When the band of the Si-O stretch of OH bonded to Si (mixed with the bend of OH bonded to Si; motion of the slab's own bonds; 5 modes per cell) at the reacting site before the step O-SiMe3* + ZrCl4 → O-ZrCl3* + SiMe3Cl (earlier: SiMe3(NMe2) binds at O-H and loses NMe2 as HNMe2) on α-cristobalite SiO₂(101) with a single-silanol density of 4.9 nm⁻² (1.6 nm² surface cell) is calculated with rev-vdW-DF2 (remark: not checked against measurements), the IR intensity per cell with the field normal to the surface is 360 km/mol.